Calculated properties

compound  case  theory  remark  result
a-Ga-Zn-O (cation ratio Ga:Zn = 1:1)  Zn atom (neighbours O at 1.87, 1.95, 1.97 and 2.45 Å; nearest metal Zn at 2.74 Å; 2.5 Å from the defect) at an O vacancy (charge +2; the missing O was bonded to 4 Zn; nearest metals Zn at 2.3 Å, Zn at 2.5 Å, Zn at 2.7 Å, Zn at 2.7 Å and Ga at 3.3 Å)  r2SCAN ΔSCF  not checked against measurements; a learned potential made the glass; without the cell's charged background, about 0.2 eV higher per unit of positive charge  ΔBE(Zn 2p) relative to the Zn mean in the defect-free film 0.65 eV
amorphous In-Zn oxide (In:Zn = 1:5)  nearest metal to an H on metal at an O vacancy holding one H (charge -1; with two electrons trapped on metals)  HSE06 ΔSCF on r2SCAN geometries  not checked against measurements; a learned potential made the glass; without the cell's charged background, about 0.2 eV higher per unit of positive charge; most sites may ionize in a larger cell; some sites include a lasting rearrangement of the glass; most sites are probably less stable than at charge +1  Zn 2p core-level shift (CLS) averaged over 16 Zn sites and referenced to the mean Zn binding energy in the defect-free film 0.18 eV; lowest shift in Zn 2p core-electron binding energy (ΔCEBE) among 16 zinc sites, measured from the zinc mean in the defect-free film -0.33 eV; XPS binding-energy shift of Zn 2p from the zinc average in the defect-free film (highest value among 16 sites where the probed atom is Zn) 0.64 eV
a-In-Zn-O (cation ratio In:Zn = 1:2)  Zn atom (neighbours O at 1.95, 1.97 and 2.04 Å; H at 1.71 Å; nearest metal Zn at 2.89 Å; 1.71 Å from the defect) at an O vacancy holding one H (charge -1; as H on metal; the missing O was bonded to 2 In and 2 Zn; nearest metals Zn at 1.9 Å, In at 2.1 Å, In at 2.3 Å, Zn at 2.7 Å and Zn at 3.2 Å)  r2SCAN ΔSCF  not checked against measurements; a learned potential made the glass; it may ionize in a larger cell; metals trap two of the electrons, and in HSE06 such forms are almost never as stable as charge +1; without the cell's charged background, about 0.2 eV higher per unit of positive charge  ΔBE(Zn 2p) relative to the Zn mean in the defect-free film 0.45 eV
a-Ga-Zn-O (cation ratio Ga:Zn = 2:1)  Zn atom (neighbours O at 1.98, 2.00 and 2.01 Å; H at 1.63 Å; nearest metal Ga at 2.77 Å; 1.63 Å from the defect) at interstitial H (charge -1; as H on metal; nearest metals Zn at 1.6 Å, Ga at 1.8 Å, Ga at 2.9 Å, Zn at 3.1 Å and Zn at 3.2 Å)  HSE06 ΔSCF on r2SCAN geometries  not checked against measurements; a learned potential made the glass; usually not the lowest form at this charge; without the cell's charged background, about 0.2 eV higher per unit of positive charge  ΔBE(Zn 2p) relative to the Zn mean in the defect-free film -0.13 eV
a-Al2O3-coated a-InGaZn4O7  Zn atom (bonded to 3 O at 1.95 to 2.15 Å and 1 C at 2.13 Å; bonded to the added C; 2.0 Å into the amorphous InGaZn4O7 from the interface) at C on O's site with added H (charge 0; spin moment 1 μB; 1.4 Å into the amorphous InGaZn4O7 from the interface) in a stack  r2SCAN ΔSCF on HSE06 geometries  atoms' shifts narrowly missed their lab check; one small model of the interface; the mean of any spin-split line; includes a wider rearrangement of the stack; atoms move off their sites  Zn 2p BE shift vs. the same atom without the defect 0.14 eV
zinc selenide ZnSe  In substitutional on Zn (In_Zn), charge +1, atom: Zn with 4 Se at 2.44 to 2.49 Å, 4.1 Å from the defect  HSE06 ΔSCF on r2SCAN geometries  such values missed their lab check, which had only other elements  Zn 2p core-level shift relative to the perfect crystal 0.38 eV
a-In–Ga–Zn–O with cation ratio In:Ga:Zn = 4:1:1  nearest metal to an H on metal at an O vacancy holding one H (charge -1; with two electrons trapped on metals)  LAK ΔSCF on r2SCAN geometries  not checked against measurements; a learned potential made the glass; without the cell's charged background, about 0.2 eV higher per unit of positive charge; most sites may ionize in a larger cell; some sites include a lasting rearrangement of the glass; most sites are probably less stable than at charge +1  Zn 2p core-level shift (CLS) averaged over 6 Zn sites and referenced to the mean Zn binding energy in the defect-free film -0.12 eV; lowest shift in Zn 2p core-electron binding energy (ΔCEBE) among 6 zinc sites, measured from the zinc mean in the defect-free film -0.46 eV; XPS binding-energy shift of Zn 2p from the zinc average in the defect-free film (highest value among 6 sites where the probed atom is Zn) 0.53 eV
a-In–Ga–Zn–O with cation ratio In:Ga:Zn = 2:1:2  Zn atom (neighbours O at 1.93, 1.94 and 1.97 Å; H at 1.63 Å; nearest metal Zn at 3.06 Å; 1.63 Å from the defect) at interstitial H (charge -1; as H on metal; nearest metals Zn at 1.6 Å, In at 1.9 Å, Ga at 3.4 Å, Zn at 3.5 Å and Zn at 3.5 Å)  LAK ΔSCF on r2SCAN geometries  not checked against measurements; a learned potential made the glass; usually not the lowest form at this charge; without the cell's charged background, about 0.2 eV higher per unit of positive charge  ΔBE(Zn 2p) relative to the Zn mean in the defect-free film 0.24 eV
amorphous In-Ga-Zn oxide (In:Ga:Zn = 5:1:6)  Zn atom (with a share of the trapped electrons; neighbours O at 1.92, 2.04 and 2.36 Å; nearest metal Zn at 2.43 Å; 1.55 Å from the defect) at an O vacancy with one H 2.4 Å away (charge -1; as H on metal; the missing O was bonded to 1 In and 2 Zn; the metals nearest to the vacant site are Zn at 1.5 Å, Zn at 1.6 Å, In at 2.4 Å, Zn at 2.8 Å and Zn at 2.9 Å)  LAK ΔSCF on r2SCAN geometries  not checked against measurements; a learned potential made the glass; it may ionize in a larger cell; metals trap two of the electrons, and in HSE06 such forms are almost never as stable as charge +1; without the cell's charged background, about 0.2 eV higher per unit of positive charge  ΔBE(Zn 2p) relative to the Zn mean in the defect-free film -0.06 eV
a-In–Ga–Zn–O with cation ratio In:Ga:Zn = 2:2:1  Zn atom (neighbours O at 1.85, 1.93, 2.03 and 2.15 Å; nearest metal Ga at 2.71 Å; 2.89 Å from the defect) at interstitial H (charge +1; as a hydroxyl; nearest metals In at 2.7 Å, Zn at 2.9 Å, In at 3.0 Å, Zn at 3.0 Å and In at 3.0 Å)  LAK ΔSCF on r2SCAN geometries  not checked against measurements; a learned potential made the glass; includes a lasting rearrangement of the glass; without the cell's charged background, about 0.2 eV higher per unit of positive charge  ΔBE(Zn 2p) relative to the Zn mean in the defect-free film 0.44 eV
a-In-Zn-O (cation ratio In:Zn = 2:1)  Zn atom (neighbours O at 1.90, 1.90 and 1.96 Å; nearest metal Zn at 2.95 Å; 2.38 Å from the defect) at an O vacancy (charge +2; the missing O was bonded to 2 In and 1 Zn; nearest metals In at 2.1 Å, Zn at 2.4 Å, In at 3.0 Å, Zn at 3.0 Å and In at 3.2 Å)  LAK ΔSCF on r2SCAN geometries  not checked against measurements; a learned potential made the glass; includes a lasting rearrangement of the glass; without the cell's charged background, about 0.2 eV higher per unit of positive charge  ΔBE(Zn 2p) relative to the Zn mean in the defect-free film 0.60 eV
amorphous InGaZnO4 of low density (5.24 g/cm³)  Zn atom (neighbours O at 1.88, 1.89 and 1.93 Å; nearest metal Ga at 3.07 Å; 2.64 Å from the defect) at an O vacancy (charge +2; the missing O was bonded to 1 In, 1 Ga and 1 Zn; nearest metals Ga at 2.4 Å, In at 2.5 Å, Zn at 2.6 Å, Ga at 2.8 Å and Zn at 3.3 Å)  HSE06 ΔSCF on r2SCAN geometries  not checked against measurements; a learned potential made the glass; without the cell's charged background, about 0.2 eV higher per unit of positive charge  ΔBE(Zn 2p) relative to the Zn mean in the defect-free film 0.91 eV
amorphous HfO2 on amorphous In3GaZn2O8  Zn atom (bonded to 3 O at 1.85 to 1.94 Å; 2.1 Å from the defect's centre; 1.5 Å into the amorphous In3GaZn2O8 from the interface) at an O vacancy (charge +2; 0.5 Å into the amorphous In3GaZn2O8 from the interface) in a stack  PBEsol ΔSCF on HSE06 geometries  atoms' shifts narrowly missed their lab check; one small model of the interface; includes a wider rearrangement of the stack  Zn 2p BE shift vs. the same atom without the defect 1.30 eV; initial-state Zn 2p binding energy shift relative to the same atom in the defect-free structure 1.48 eV; final-state component of the Zn 2p CLS vs. the same atom in the defect-free cell -0.18 eV
a-Ga-Zn-O (cation ratio Ga:Zn = 1:5)  Zn atom (with a share of the trapped electrons; neighbours O at 1.90 and 1.94 Å; nearest metal Ga at 2.42 Å; 1.59 Å from the defect) at an O vacancy (charge 0; the missing O was bonded to 1 Ga and 3 Zn; nearest metals Zn at 1.6 Å, Ga at 1.6 Å, Zn at 2.4 Å, Zn at 2.4 Å and Ga at 3.2 Å)  r2SCAN ΔSCF  not checked against measurements; a learned potential made the glass  ΔBE(Zn 2p) relative to the Zn mean in the defect-free film 0.41 eV
amorphous In-Ga-Zn oxide (In:Ga:Zn = 3:1:1)  Zn atom (neighbours O at 1.89, 1.93 and 1.96 Å; nearest metal Ga at 3.12 Å), defect-free, quenched sample 8  r2SCAN ΔSCF  not checked against measurements; a learned potential made the glass  ΔBE(Zn 2p) relative to the Zn mean in the defect-free film 0.78 eV
a-In–Ga–Zn–O with cation ratio In:Ga:Zn = 1:3:6  Zn atom (neighbours O at 1.96, 1.98, 2.07 and 2.24 Å; H at 1.68 Å; nearest metal Zn at 2.74 Å; 1.68 Å from the defect) at two interstitial H from a split H2 (charge 0; as one H on metal and a hydroxyl; the metals nearest to either H are Zn at 1.7 Å, Zn at 1.8 Å, Ga at 2.3 Å, Zn at 2.5 Å and In at 2.7 Å)  LAK ΔSCF on r2SCAN geometries  not checked against measurements; a learned potential made the glass  ΔBE(Zn 2p) relative to the Zn mean in the defect-free film -0.08 eV
amorphous In-Zn oxide (In:Zn = 1:3)  metal atom (of those within 4 Å) whose 1s level changes most at an O vacancy (charge +2)  LAK ΔSCF on r2SCAN geometries  not checked against measurements; a learned potential made the glass; without the cell's charged background, about 0.2 eV higher per unit of positive charge; some sites include a lasting rearrangement of the glass  Zn 2p core-level shift (CLS) averaged over 31 Zn sites and referenced to the mean Zn binding energy in the defect-free film 0.49 eV; lowest shift in Zn 2p core-electron binding energy (ΔCEBE) among 31 zinc sites, measured from the zinc mean in the defect-free film -0.04 eV; XPS binding-energy shift of Zn 2p from the zinc average in the defect-free film (highest value among 31 sites where the probed atom is Zn) 0.90 eV; Zn 2p ⟨ΔEb⟩ over the 18 sites with bonds to 3 O (zero at the mean Zn binding energy of the film without defects) 0.63 eV; Zn 2p ⟨ΔEb⟩ over the 13 sites with bonds to 4 O (zero at the mean Zn binding energy of the film without defects) 0.30 eV
a-Ga-Zn-O (cation ratio Ga:Zn = 1:2)  Zn atom (with a share of the trapped electrons; neighbours O at 1.98, 2.12 and 2.34 Å; nearest metal Zn at 2.40 Å; 3.78 Å from the defect) at interstitial H (charge -1; as a hydroxyl; nearest metals Ga at 2.4 Å, Ga at 2.5 Å, Zn at 2.8 Å, Ga at 2.8 Å and Zn at 3.3 Å)  HSE06 ΔSCF on r2SCAN geometries  not checked against measurements; a learned potential made the glass; it may ionize in a larger cell; metals trap two of the electrons, and in HSE06 such forms are almost never as stable as charge +1; includes a lasting rearrangement of the glass; without the cell's charged background, about 0.2 eV higher per unit of positive charge  ΔBE(Zn 2p) relative to the Zn mean in the defect-free film -0.46 eV
a-SiO2-coated a-InGaZnO4  Zn atom (bonded to 4 O at 1.93 to 2.18 Å; 5.1 Å from the defect's centre; 2.1 Å into the amorphous SiO2 from the interface) at an O vacancy with added H (charge +3; 3.0 Å into the amorphous InGaZnO4 from the interface) in a stack  PBEsol ΔSCF on HSE06 geometries  atoms' shifts narrowly missed their lab check; one small model of the interface; includes a wider rearrangement of the stack; an unsure alignment; atoms move off their sites; the passivant doesn't stay bonded at the defect; a final state kept from drawing electrons into an empty level; includes this model's interface dipole  Zn 2p XPS peak shift toward higher binding energy from the average position inside the amorphous InGaZnO4 before the defect is introduced 2.35 eV; zinc 2p chemical shift excluding final-state screening, referred to the average photoemission line inside the amorphous InGaZnO4 film without the defect 1.84 eV; core-hole relaxation contribution to the Zn 2p chemical shift vs. the defect-free a-InGaZnO4 interior average 0.51 eV
amorphous In-Ga-Zn oxide (In:Ga:Zn = 3:2:1)  metal with a share of the trapped electrons at an O vacancy (charge 0)  HSE06 ΔSCF on r2SCAN geometries  not checked against measurements; a learned potential made the glass  Zn 2p core-level shift (CLS) averaged over 5 Zn sites and referenced to the mean Zn binding energy in the defect-free film 0.06 eV; lowest shift in Zn 2p core-electron binding energy (ΔCEBE) among 5 zinc sites, measured from the zinc mean in the defect-free film -0.23 eV; XPS binding-energy shift of Zn 2p from the zinc average in the defect-free film (highest value among 5 sites where the probed atom is Zn) 0.34 eV; dispersion (1 s.d.) of zinc 2p core-level shifts among the 5 such sites occupied by zinc 0.24 eV
a-Al2O3-coated a-InGaZnO4  Zn atom (bonded to 5 O at 1.94 to 2.29 Å; 3.4 Å from the defect's centre; 0.5 Å into the amorphous InGaZnO4 from the interface) at C on O's site with added H (charge +5; 2.7 Å into the amorphous InGaZnO4 from the interface) in a stack  r2SCAN ΔSCF on HSE06 geometries  atoms' shifts narrowly missed their lab check; one small model of the interface; includes a wider rearrangement of the stack; atoms move off their sites  Zn 2p XPS peak shift toward higher binding energy from the average position inside the amorphous InGaZnO4 before the defect is introduced 1.67 eV